Calculated properties

vdW-DF3-opt2 gives the (1 0 0) face of ordered Cd0.6Hg0.4Se0.2Te0.8 in Imm2, orthorhombic (film thickness 9.1 Å) an ionization potential of 5.30 eV.
rVV10 predicts that a sheet of Hf3Pt2Se10 in C2/m (1 layer) has a mean electron effective mass of 0.55 electron masses.
r2SCAN predicts that the Cr_{Zn} defect in wurtzite zinc telluride (on 1 of 18 sublattice sites) has a net spin moment of the cell of 4 μB and a largest spin moment on one atom of 3.833 μB.
OFR2 gives Fe11Si5 in Pm-3m a density of states within about 0.4 eV of the Fermi level of 0.729 states/eV per atom, a spin polarisation near the Fermi level of 46.72 % and a largest spin moment on one atom of 2.590 μB.
r2SCAN-L gives Ru3Zr2Hf in P4/mmm, tetragonal a density of states within about 0.4 eV of the Fermi level of 0.323 states/eV per atom.
r2SCAN+SOC predicts that the Li_{Zn} defect (site 1 of 3) in ordered CaZn2In0.5Ga1.5 in C222, orthorhombic (on 1 of 12 sublattice sites) has a density of states within about 0.4 eV of the Fermi level of 0.339 states/eV per atom.
HSE06 predicts that scheelite-type calcium molybdate in I4_1/a, tetragonal has a lattice constant a of 5.240 Å, a lattice constant c of 11.46 Å, a density of 4.222 g/cm³, a mean distance to the nearest neighbour of 1.879 Å and a shortest distance between two atoms of 1.762 Å. In experiments on CaMoO4 (I41/a), a = 5.226, c = 11.43 Å (scheelite, 298 K, X-ray diffraction) and the density is 4.25 g/cm³.
r2SCAN+D3(BJ)-ATM gives the Mg_{In} defect in InCu4 in C2/c, monoclinic (on 1 of 6 sublattice sites) a density of states within about 0.4 eV of the Fermi level of 0.283 states/eV per atom.
GAM gives ZrAg3NaSe2S2 in Cmm2, orthorhombic a volume of 29.0 Å³ per atom.
HSE06 gives the O_{C} defect (site 4 of 6) in AlTa2Ti2C3 in P3m1, trigonal (with 16.7% oxygen) a density of states within about 0.4 eV of the Fermi level of 0.261 states/eV per atom.
HSE06 predicts that the (11-20) face of IrKS2 in P-3m1, trigonal (film thickness 14.7 Å) has an ionization potential of 3.86 eV.
PBEsol+DMFT predicts that a (110) thin film of FeMn2Ge (≈8 Å thick, Mn → V substitution at the outermost Mn sites) has a calculated band gap of 0.00 eV.
PBEsol gives NiRu3Mo2 in P3m1, trigonal a volume of 13.6 Å³ per atom.
PBEsol predicts that a (110) film of Ba2AuSb (about 12 Å thick (on the ordered crystal's own axes)) has a lattice constant a of 5.732 Å, a lattice constant b of 8.107 Å, a mean distance to the nearest neighbour of 3.351 Å and a height between the outermost atoms of 8.585 Å.
SOGGA gives the (0 0 1) face of GaNiYb in Pnma, orthorhombic (film thickness 7.3 Å) (remark: doubtful: it includes the strain energy of another functional's geometry) a surface energy of 1.42 J/m².
r2SCAN-L predicts that Ta2PdS6 in C2/m has a density of states within about 0.4 eV of the Fermi level of 0.106 states/eV per atom.
PBEsol predicts that ordered Cd0.8Hg0.2S0.2Te0.8 in R3m, rhombohedral has an elastic constant C44 of 12.43 GPa, a Poisson's ratio (Hill average) of 0.353, a longitudinal speed of sound in a polycrystal of 3.191 km/s, a transverse speed of sound in a polycrystal of 1.519 km/s and an elastic Debye temperature of 159.9 K.
LDA gives the neutral Cu_{i} defect in AlNaPH in P6_3mc, hexagonal (periodic cell with 72 atoms) (remark: doubtful) a net spin moment of the cell of 0.000 μB and a largest spin moment on one atom of 0.000 μB.
r2SCAN gives a (11-20) film of RbRuF6 (about 8 Å thick) a net magnetic moment of 0.38 μB per atom.
rVV10 gives a 2D sheet of RuCuBr6 in C2/m, monoclinic (layer count 1) a largest spin moment on one atom of 1.227 μB.
PBEsol gives Li8O2Br3Cl in Amm2 a formation energy of -1.79 eV per atom.
PBEsol predicts that O substituting for F (site 2 of 6) in a sheet of ZnBi2F12 (2.78% O) has a net spin moment of the cell of 1 μB and a largest spin moment on one atom of 0.821 μB.
r2SCAN gives the (0001) face of manganese metal in R-3m, rhombohedral (film thickness 9.9 Å) a work function of 5.11 eV. When Mn (I-43m) is measured, the work function is 4.1 eV (photoelectric).
HSE06 gives a neutral Te-on-Se antisite in a sheet of Te2As2Se (60-atom cell) a calculated widest gap near the Fermi level of 1.171 eV and a calculated gap between filled and empty levels of 1.171 eV.